## CaCuP2O7 [P21/c]
PBE results
heat of formation: -2.2 eV atom⁻¹